Computed values

Q: What does PW91 give for HfTiV₂O₈ (space group #3)?
A: The mean density of states in a window of roughly ±0.4 eV centred on EF is 0.378 states/eV per atom, the spin polarization ratio near the Fermi energy is 98.80 % and the largest local spin magnetic moment μ_spin is 1.071 μB.

Q: What does PBEsol give for ZrMo₇Si₈ (space group #47)?
A: The mean density of states in a window of roughly ±0.4 eV centred on EF is 0.678 states/eV per atom.

Q: What does PBE give for Ni2Cu3Al (space group Pm) (+1.2% biaxial strain in the (001) plane)?
A: The mean density of states in a window of roughly ±0.4 eV centred on EF is 0.763 states/eV per atom, the spin polarization ratio near the Fermi energy is -26.50 %, the largest local spin magnetic moment μ_spin is 0.387 μB, the strain energy is 2.885 meV per atom and the mean in-plane stress (negative in compression) is 3.206 GPa.

Task: estimate the PBE result for NiIn₄ (space group #68) (+2% biaxial strain parallel to (001), zero out-of-plane strain).
Answer: mean density of states in a window of roughly ±0.4 eV centred on EF 0.494 states/eV per atom

Q: What does PBE+D3(BJ) give for Sn2GeSiTe8 (space group Pmmm)?
A: The mean density of states in a window of roughly ±0.4 eV centred on EF is 0.784 states/eV per atom.

Task: estimate the PW91 result for ordered Fe₂As₀.₅P₀.₅ (space group #99).
Answer: mean density of states in a window of roughly ±0.4 eV centred on EF 1.006 states/eV per atom and largest local spin magnetic moment μ_spin 2.111 μB

Q: What does PBE+D3(BJ) give for Fe₄AsPCl₂ (space group #99) (biaxially strained by +2% in the (001) plane)?
A: The mean density of states in a window of roughly ±0.4 eV centred on EF is 0.681 states/eV per atom, the spin polarization ratio near the Fermi energy is -11.85 %, the largest local spin magnetic moment μ_spin is 2.325 μB and the mean in-plane stress (negative in compression) is 2.927 GPa.

Q: What does PBE give for MnFePtCo (space group #47) (+1% biaxial strain parallel to (100), zero out-of-plane strain) (remark: doubtful)?
A: The mean density of states in a window of roughly ±0.4 eV centred on EF is 1.163 states/eV per atom, the largest local spin magnetic moment μ_spin is 3.130 μB, the strain energy is 1.925 meV per atom and the mean in-plane stress (negative in compression) is 2.409 GPa.

Q: What does PBEsol give for WMoSi4 (space group Cmme) (+2% biaxial strain in the (010) plane)?
A: The mean density of states in a window of roughly ±0.4 eV centred on EF is 0.120 states/eV per atom, the strain energy is 16.13 meV per atom and the mean in-plane stress (negative in compression) is 9.445 GPa.

Q: What does PBEsol give for ordered Ta₀.₃₇₅Nb₀.₆₂₅C (space group #156) (using the Ta₃Nb₅N₈ cell parameters)?
A: The mean density of states in a window of roughly ±0.4 eV centred on EF is 0.687 states/eV per atom.

Task: estimate the LDA result for ZnTe₅ (space group #53) (remark: doubtful).
Answer: mean density of states in a window of roughly ±0.4 eV centred on EF 0.526 states/eV per atom

Task: estimate the LAK result for Sr₂HfRuO₆ (space group #127).
Answer: mean density of states in a window of roughly ±0.4 eV centred on EF 0.358 states/eV per atom

Q: What does PBEsol+D3 give for Li₄CSe₆O (space group #157) (using the Li₄CS₆O cell parameters) (remark: doubtful)?
A: The mean density of states in a window of roughly ±0.4 eV centred on EF is 0.287 states/eV per atom.

Q: What does PBE give for Co₅Zn₈ (space group #217)?
A: The mean density of states in a window of roughly ±0.4 eV centred on EF is 0.891 states/eV per atom, the spin polarization ratio near the Fermi energy is -50.22 % and the largest local spin magnetic moment μ_spin is 1.320 μB.

Q: What does PBE+D3(BJ)-ATM+SOC give for HfZrNbN₃ (space group #156)?
A: The mean density of states in a window of roughly ±0.4 eV centred on EF is 0.375 states/eV per atom.

Q: What does LAK give for NbAl₅ (space group #182) (remark: doubtful)?
A: The mean density of states in a window of roughly ±0.4 eV centred on EF is 0.460 states/eV per atom.